First-principles data

When orthorhombic Ba3Sc(CO3)F7 (space group Cmcm, orthorhombic) is calculated with r²SCAN, the dE_g/dP is 28.6 meV/GPa, the theoretical dE_g/d ln V is -1.79 eV, the theoretical rate of change of the minimum vertical gap with the natural logarithm of volume is -1.90 eV and the B is 62.8 GPa.